First-principles data

Within HSE06, the (331) surface plane of Nd2O7Pt2 (Fd-3m) (2 O termination above NdPt (out of NdPt3) and 2 O, from the bulk band edges) (remark: 4f levels left out) is found to have a conduction band minimum below the vacuum level of 3.4 eV.

Within r2SCAN, the (001) surface of CuAl3As2Se2 (P-4m2) (ending in half a plane of Cu over Se, from the bulk band edges) is found to have a conduction band minimum below the vacuum level of 3.5 eV.

Within r2SCAN, the (10-1) surface of La2ScAlS6 (P21/c) (ending in S over S and S, from the bulk band edges) is found to have a conduction band minimum below the vacuum level of 3.7 eV.

The (111) surface plane of B20 OsSi (half a plane of Os termination above Si, from the bulk band edges) was studied in HSE06, where its conduction band minimum below the vacuum level equals 4.2 eV.

Within r2SCAN, the (102) surface plane of Ba2O3Sr (Fddd) (half a plane of Ba2O2 termination above BaSrO2, from the bulk band edges) is found to have a conduction band minimum below the vacuum level of 0.6 eV.

Within HSE06, the (203) surface plane of O9YZr4 (P1) (ZrO termination above O, from the bulk band edges) is found to have a conduction band minimum below the vacuum level of 1.9 eV.

The (0001) surface of CoMnO3 (R-3) (ending in Co over 3 O, from the bulk band edges) was studied in HSE06, where its conduction band minimum below the vacuum level equals 3.4 eV.

The (001) surface plane of Ag2F5 (P-1) (F termination above F and F, from the bulk band edges) was studied in HSE06, where its conduction band minimum below the vacuum level equals 8.4 eV.

The (010) surface plane of CoMnNd2O6 (P21/c) (O termination above O and Nd, from the bulk band edges) was studied in r2SCAN+U (remark: 4f levels left out), where its conduction band minimum below the vacuum level equals 4.2 eV.

Within HSE06, the (001) surface plane of CuGaS4Sn (I-4) (half a plane of Ga termination above 2 S, from the bulk band edges) is found to have a conduction band minimum below the vacuum level of 5.0 eV.

The (331) surface plane of fluorite-type F2Hg (F termination above Hg, from the bulk band edges) was studied in r2SCAN, where its conduction band minimum below the vacuum level equals 6.4 eV.

Within HSE06, the (11-1) surface plane of Ba3I2Se4 (C2/c) (I termination above Se, from the bulk band edges) is found to have a conduction band minimum below the vacuum level of 2.6 eV.

The (010) surface of CsSO3F (P21/c) (ending in half a plane of O over S, Cs, OF, OF, Cs, S and 4 O, from the bulk band edges) was studied in HSE06, where its conduction band minimum below the vacuum level equals 1.1 eV.

The (001) surface plane of yavapaiite-type BaHfO8P2 (half a plane of Ba termination above O, from the bulk band edges) was studied in r2SCAN, where its conduction band minimum below the vacuum level equals -1.0 eV.

The (110) surface of HfSiO4 (I41/amd) (ending in 2 O over HfSi, from the bulk band edges) was studied in r2SCAN, where its conduction band minimum below the vacuum level equals 2.6 eV.

Within r2SCAN, the (101) surface plane of AgCuGa2Se4 (I-4) (Se termination above Ga, from the bulk band edges) is found to have a conduction band minimum below the vacuum level of 4.8 eV.